Calculated properties

Compound; Case; Method; Remark; Result
freestanding HfO₂ membrane with (101) faces and 5 cation layers, derived from the tetragonal P42/nmc polymorph; Miller indices referred to a 3.6 × 3.6 × 5.2 Å cell, 1 H₂O adsorbed per 45 Å² surface cell on each side; r2SCAN+rVV10; "this method missed its lab check; the bare film is only metastable"; adsorption energy per H₂O relative to the bare film (negative if favorable) -1.881 eV
Pca2_1 ZrO₂ (011) slab in vacuum (6 cation layers); c-axis polarization, 38 Å² cell, 3 H₂O added to each surface, 1 H⁺ relocated from the positively poled to the negatively poled surface; r2SCAN on r2SCAN+rVV10 geometries; "not checked against measurements; the bare film is only metastable"; ΔE per cell for H₂O uptake by the bare film (ΔE < 0 is favorable) -9.120 eV
a free-standing (001) film of 6 cation layers cut from polar orthorhombic (Pca21) Hf0.5Zr0.5O2; polar axis c, Hf and Zr in alternate planes, with 2 H2O taken up on each face per 26 Å² cell, faces named by its polarization as cut; r2SCAN+rVV10; "this method missed its lab check; the film left that phase as it relaxed, and what it became depends on the search; rough, as the bare film leaves this phase"; adsorption energy per H₂O relative to the bare film (negative if favorable) -1.571 eV